Computed values

With rev-vdW-DF2//r²SCAN+rVV10, we obtain for the etch step (*NH)2(*O)SiF + HF(g) + NH3(g) → (*NH)2SiF2 + *OH + NH3(g) (HF breaking the Si-O back bond, with NH3 as the proton's relay; NH in place of two of the site's O neighbours) on hydroxylated (101) face of α-cristobalite (SiO₂) bearing 4.9 Q³ silanols per nm² (1.63 nm² cell) (remark: r2SCAN+rVV10 missed its lab check on barriers; a better way to the gas may need less; a higher saddle may lie on the way; a proton is already shared or passed in the adsorbed state; the products lie above the transition state; the saddle covers only a later part of the step) an overall energy barrier (largest increase from any state to a subsequent one, including desorption) of 1.81 eV.